crystal, symmetry, method, net moment [μB/atom]
BeTe, No. 129, r²SCAN+rVV10, 0.00
tetragonal garnet CaGeO3, -, HSE06, 0.00
Ca2Rh3Sb, No. 166, PBEsol, 0.00
BaMgIn11, No. 12, r²SCAN+rVV10, 0.00
KNbN2, No. 61, r2SCAN, 0.00
NiGeO2, No. 14, r²SCAN+U, 0.00
BiSbTe2S, R3m, optB86b-vdW, 0.00
ScPd5Se, P4/mmm, r2SCAN, 0.00
Pt9Ag17As, No. 160, PBEsol, 0.00
Ag16Ga15AsTe8S24, P1, r²SCANh, 0.00
LiGa3As2Te2, P-4m2, r2SCAN, 0.00
Y16CoSi31, No. 42, r2SCAN, 0.00